DFT results

| formula | symmetry | experiment | functional | result |
|---|---|---|---|---|
| Rh₅In₃ | Cmmm | - | r2SCAN | mean Bader charge (Rh) -0.44 e; mean Bader charge (In) 0.73 e |
| Cs₂PdBr₃F | Amm2 | - | r2SCAN+rVV10 | mean Bader charge (Cs) 0.86 e; mean Bader charge (Pd) 0.57 e; mean Bader charge (Br) -0.51 e; mean Bader charge (F) -0.75 e |
| ScNiPdGa | F-43m | - | r2SCAN | formation energy -0.7 eV per atom |
| AuZn₁₂Ga₆ | R-3 | - | r2SCAN | formation energy 0.0 eV per atom |
| bismuth sulfide (Bi₂S₃) | C2/m | Bi2S3 (Pnma): bulk modulus 36.6 GPa | r2SCAN+rVV10 | gap slope with pressure -79.3 meV/GPa; theoretical gap slope with log volume 1.63 eV; theoretical least direct gap slope with log volume 1.26 eV; hydrostatic bulk modulus 20.5 GPa |
| Ag₆S₂F₃ | P-1 | - | r2SCAN | elastic constant (C24) -1.0 GPa; elastic constant (C25) -2.3 GPa; elastic constant (C26) -6.1 GPa; elastic constant (C34) -2.3 GPa; elastic constant (C35) -2.3 GPa; elastic constant (C36) -6.8 GPa |
| Mg3Au | P63cm | - | r2SCAN | electrons per atom (filled shells, Au 5d) 9.8; band centre from the Fermi level (filled shells, Au 5d) -5.28 eV |
| Cs3CeSc2Te6 | C2/m | - | r2SCAN+rVV10 | electron density of states mass 1.6 m_e; effective density of conduction states at 300 K 5.1e+19 per cm³; distance to the next conduction band of its spin 0.07 eV; hole density of states mass 18 m_e; effective density of valence states at 300 K 2e+21 per cm³; distance to the next valence band of its spin 0.64 eV |
| Ag₂CuTe₂S₆ | C2/m | - | r2SCAN | plasma frequency 1.35 eV; rms Fermi velocity 2.28 ×10⁵ m/s; resistivity times mean free path 65.7 ×10⁻¹⁶ Ω m²; lowest plasma frequency 1.15 eV; highest plasma frequency 1.53 eV; resistivity times mean free path along best axis 52.0 ×10⁻¹⁶ Ω m² |
| Mg₃Ga₂Se₆ | R3 | - | r2SCAN+rVV10 | energy above hull 55 meV/atom; cohesive energy 3.59 eV/atom; density 3.98 g/cm³ |
| CuMnFeS₄ | P4₁22 | - | r2SCAN | resistivity times mean free path along worst axis 815 ×10⁻¹⁶ Ω m² |
| silver dimolybdate (Ag₂Mo₂O₇) | C2/m | - | r2SCAN | distance to the next valence band 0.03 eV |
| CsMnO2 | C2/c | - | r2SCAN+U | electrons per atom (filled shells, Cs 5p) 5.9; band centre from the valence band top (filled shells, Cs 5p) -7.42 eV; electrons per atom (filled shells, Mn 3d) 5.0; band centre from the valence band top (filled shells, Mn 3d) -2.86 eV; electrons per atom (filled shells, O 2p) 5.1; band centre from the valence band top (filled shells, O 2p) -1.93 eV |
| BaMgSb2 | P4/nmm | - | r2SCAN+rVV10 | colour CIELAB (L*) 56; colour CIELAB (a*) -1; colour CIELAB (b*) -14; colour CIELAB (C*) 14 |
| KTl₂AgF₈ | Pmmm | - | r2SCAN + spin-orbit coupling | valence spin splitting 0.00 meV; valence spin splitting coefficient α 0.00 eV Å; conduction spin splitting 0.00 meV; conduction spin splitting coefficient α 0.00 eV Å |
| Ni2Mn3Nb(PO4)6 | P1 | - | r2SCAN+U | electrons per atom (filled shells, Ni 3d) 8.2; band centre from the valence band top (filled shells, Ni 3d) -3.92 eV; electrons per atom (filled shells, Mn 3d) 4.8; band centre from the valence band top (filled shells, Mn 3d) -3.86 eV; electrons per atom (filled shells, Nb 4d) 2.5; band centre from the valence band top (filled shells, Nb 4d) -5.98 eV |